DFT results

At the dielectric-dependent range-separated hybrid r²SCAN level, Pt adatom on freestanding monolayer 1T-HfSe₂ (remark: a charge is only barely stable) shows an equilibrium charge state at midgap of 0.00 e, a highest stable charge state of 2 e and a most negative stable charge state of -2 e. At the rev-vdW-DF2 level, In adatom on freestanding monolayer 1T-SnSe₂ shows an equilibrium charge state at midgap of 1 e. At the dielectric-dependent range-separated hybrid r²SCAN level, an adatom of Al on free-standing monolayer 1T-SnS2 (remark: a further charge may be stable) shows an equilibrium charge state at midgap of 1 e, a highest stable charge state of 2 e and a most negative stable charge state of -1 e. According to hybrid DFT (HSE06), Mn on B's site in free-standing monolayer h-BN has an equilibrium charge state at midgap of 0.00 e, a highest stable charge state of 1 e and a most negative stable charge state of -1 e. According to hybrid DFT (HSE06), WSe₂ (2H, freestanding monolayer, 4% biaxial tension) with F in place of one Se atom has an equilibrium charge state at midgap of 0.00 e, a highest stable charge state of 1 e and a most negative stable charge state of 0.00 e. According to r²SCAN+rVV10, vanadium on Mo's site in free-standing monolayer MoSi2N4 has an equilibrium charge state at midgap of -1 e. According to hybrid DFT (HSE06), C on O's site in rutile GeO2 (P42/mnm) (with the pure elements as reservoirs) (remark: not checked against measurements) has a thermodynamically stable charge state at E_F = E_VBM + E_g/2 of 2 e, a defect formation energy at the valence band maximum (q = +4) of -0.04 eV and a defect formation energy at the valence band maximum (q = +2) of 3.68 eV. According to rev-vdW-DF2, an adatom of Pt on free-standing monolayer GaS has an equilibrium charge state at midgap of 0.00 e. According to r²SCAN+rVV10, F on S's site in free-standing monolayer PdS2 (pentagonal) has an equilibrium charge state at midgap of 0.00 e.